First-principles data

Compound & Symmetry & Case & Theory & ¹⁷O Fermi contact term [MHz] & ¹⁷O dipolar hyperfine coupling T (A∥ = a$_{iso}$ + 2T) [MHz] & Oxygen-17 quadrupole coupling constant (QCC) [MHz] & N↑ − N↓ in the atom's Voronoi cell [electrons] \\
\hline
monoclinic HfO2 & P21/c & Lu on Hf's site next to Ta on Hf's site, charge +1, spin 1/2, about C1 symmetry, nucleus: O with 3 Hf at 2.03 to 2.16 Å, 2.74 Å from the atom with the most spin & DD-PBE0 on HSE06 geometries & -9.92 & -11.4 & -1.38 & 0.066 \\